Task: estimate the HSE06 ΔSCF on r2SCAN geometries result for a Zn atom (neighbours O at 2.11, 2.14, 2.15, 2.23 and 2.26 Å; H at 1.80 Å; nearest metal Zn at 3.10 Å; 1.8 Å from the defect) at an O vacancy holding one H (charge -1; as H on metal; the missing O was bonded to 2 In, 1 Ga and 1 Zn; nearest metals Zn at 2.0 Å, Ga at 2.1 Å, In at 2.3 Å, In at 2.5 Å and In at 3.2 Å) in a-In–Ga–Zn–O with cation ratio In:Ga:Zn = 3:1:1 (remark: not checked against measurements; a learned potential made the glass; it may ionize in a larger cell; metals trap two of the electrons, and in HSE06 such forms are almost never as stable as charge +1; without the cell's charged background, about 0.2 eV higher per unit of positive charge).
Answer: core-electron binding energy shift ΔCEBE of Zn 2p from the Zn mean in the defect-free film -0.05 eV

Q: What does HSE06 on r2SCAN geometries give for an O atom (bonded to 3 In; 2.73 Å from the defect) at an O vacancy holding one H (charge -1; as H on metal; the missing O was bonded to 3 In and 1 Ga; nearest metals Ga at 1.7 Å, In at 1.9 Å, In at 2.4 Å, In at 2.5 Å and In at 3.6 Å) in amorphous In-Ga mixed oxide with a molar In-to-Ga ratio of 3:1 (remark: such values missed their lab check; a learned potential made the glass; it may ionize in a larger cell; metals trap two of the electrons, and in HSE06 such forms are almost never as stable as charge +1)?
A: The nuclear quadrupole coupling constant C_Q of ¹⁷O is 4.25 MHz.

Q: What does DFT (r2SCAN) give for a nitrogen dangling bond with three Ga neighbours plus an added F atom, near the interface of SiO2 grown on the polar faces of GaN (distance from interface 2 1.1 Å, within GaN, (000-1) N-face in contact with SiO2) (remark: one site in one model; the site was built around H, so may be tight; a lower structure may be missing; the passivant doesn't stay bonded at the defect; the defect moves or rebonds away from this site; not checked against measurements)?
A: The ΔEb (positive if bound) with respect to F_i 4.9 Å deep in the GaN, EF = E_CBM(GaN) is 0.24 eV.

Q: What does PBEsol on r2SCAN geometries give for Sb migration by the vacancy mechanism in TiAl3 in I4/mmm (on Al's site, paired with a vacancy of Al) (remark: not checked against measurements)?
A: The impurity–vacancy binding energy (positive if attractive) is 0.38 eV.

Task: estimate the r2SCAN+rVV10 result for an SnS-type monolayer of SnSiSSe (Si and S above, Sn and Se below) (in a form that is relaxed from a start with the two planes slid opposite ways, and the metals close together between the chalcogens, on the polar form's lattice) (remark: not checked against measurements; the gap closes away from the polar form, so it's sensitive to the k-mesh).
Answer: energy referenced to the polar state -260.07 meV per 4-atom cell

Task: estimate the DFT (r2SCAN) result for La substituting for Al next to an Al vacancy defect in alpha-aluminum oxide in R-3c (charge -3, atom: O with 2 Al at 1.72 to 1.80 Å and 1 La at 2.06 Å, 2.0 Å from the defect).
Answer: O Bader charge q (ground state) -1.52 e and change in O Bader charge relative to the perfect crystal 0.15 e

Task: estimate the HSE06 on r2SCAN geometries result for an O atom (neighbours Ga at 1.85 Å (which has 4 O), Ga at 1.88 Å (4 O), Ga at 1.98 Å (4 O); 5.57 Å from the defect) at an O vacancy (charge +1; the missing O was bonded to 3 Ga; nearest metals Ga at 1.9 Å, Ga at 2.2 Å, Ga at 3.1 Å, Ga at 3.1 Å and Ga at 3.2 Å) in amorphous form of Ga2O3 (remark: a learned potential made the glass; this form is never the stable one in HSE06).
Answer: s-orbital spin population in the atom's PAW sphere 0.017 electrons and α minus β p-electron population in the atom's PAW sphere 0.070 electrons

Task: estimate the DFT (r2SCAN) result for an O atom (bonded to 2 In and 1 Ga; 2.62 Å from the defect) at an O vacancy with one H 2.3 Å away (charge -1; as H on metal; the missing O was bonded to 1 In and 2 Ga; the metals nearest to the vacant site are Ga at 1.7 Å, In at 1.7 Å, Ga at 2.2 Å, Zn at 3.2 Å and In at 3.2 Å) in a-In–Ga–Zn–O with cation ratio In:Ga:Zn = 2:1:1 (remark: such values missed their lab check; a learned potential made the glass; it may ionize in a larger cell; metals trap two of the electrons, and in HSE06 such forms are almost never as stable as charge +1).
Answer: nuclear quadrupole coupling constant C_Q of ¹⁷O 5.36 MHz and electric field gradient asymmetry parameter 0.60

Task: estimate the r2SCAN+rVV10 result for the etch step (*N)2(*NH)GeF + HF(g) + H2O(g) → (*N)2GeF2···*NH2 + H2O(g) (HF adding across the Ge-N back bond (to *NH), with H2O as the proton's relay; Ge in place of the reacting Si atom) on β-Si3N4(0001) with NH2 and NH coverages of 6.0 and 6.0 nm⁻² (cell area 1.50 nm²) (remark: this method missed its lab check on barriers; a proton is already shared or passed in the adsorbed state).
Answer: E_act (adsorbed reactants → TS) 1.16 eV and largest forward energy span between any two states of the reaction profile, including desorption 1.22 eV

Task: estimate the TASK result for N on Si's site with added H near the interface of nitrided SiO2 on Si(001) (Si side of interface 1, d = 2.6 Å) (remark: one site in one model; one charge is only metastable; the passivant doesn't stay bonded at the defect; includes a wider rearrangement of the stack; the same calculation in HSE06 missed its lab check).
Answer: ε(+2/+1) − E_VBM, Si -0.30 eV

Q: What does LAK on r2SCAN geometries give for an O atom (bonded to 3 In; 3.69 Å from the defect) at interstitial H (charge -1; as a hydroxyl; nearest metals Zn at 2.6 Å, In at 2.7 Å, Ga at 2.8 Å, In at 2.9 Å and In at 2.9 Å) in a-In–Ga–Zn–O with cation ratio In:Ga:Zn = 5:1:6 (remark: such values missed their lab check; a learned potential made the glass; it may ionize in a larger cell; metals trap two of the electrons, and in HSE06 such forms are almost never as stable as charge +1)?
A: The nuclear quadrupole coupling constant C_Q of ¹⁷O is 4.50 MHz.

Task: estimate the r2SCAN on HSE06 geometries result for Al substituting for Y next to Si substituting for Y in cubic yttria in Ia-3 (charge 0, spin 1/2, on the Y site with 6 O at a mean 2.28 Å and the Y site with 6 O at a mean 2.28 Å, about C1 symmetry, nucleus: O with 4 Y at 2.23 to 2.29 Å, 4.26 Å from the atom with the most spin) (remark: this charge is never the stable one; in a test radical the isotropic part was over 25% off the all-electron value).
Answer: a_iso(¹⁷O) -18.8 MHz and A_dip(¹⁷O) (A∥ = A_iso + 2A_dip) -3.65 MHz

Q: What does r2SCAN+rVV10 give for Al,V-codoped polar orthorhombic Hf0.5Zr0.5O2 (Pca2₁) with 9.38% Al and 9.38% V on the cation sites (0 GPa, Hf13Zr13Al3V3O64 quasirandom supercell, single configuration) (remark: linear only in small fields)?
A: The mean strain-clamped static permittivity, electronic plus ionic is 42.3, the εaa(0) at fixed strain, a being the long axis is 45.5, the ε22^S (static) is 33.0 and the polar-axis (c) static dielectric constant, strain-clamped is 48.5.

Q: What does DFT (r2SCAN) give for Er on Si's site in Si2CN4 in Aea2?
A: The QTAIM charge of the Er atom with the defect in the +3 charge state is 2.13 e and the QTAIM charge of the Er atom with the defect in the -1 charge state is 2.06 e.

Q: What does PBE0-D3(BJ)//ωB97X-D3(BJ) give for gaseous HfO2 (name: hafnium dioxide)?
A: The adiabatic electron affinity (EA_a) is 2.10 eV.

Q: What does rev-vdW-DF2//r2SCAN+rVV10 give for the reaction F* + H* → HF (ligand's removal by adsorbed hydrogen; following HF → F* + H*) on clean tantalum (110) surface (1.23 nm² supercell) (remark: not checked against measurements)?
A: The reaction energy including product desorption is 2.86 eV, the energy change of reaction up to the adsorbed products is 2.56 eV and the product desorption energy is 0.30 eV.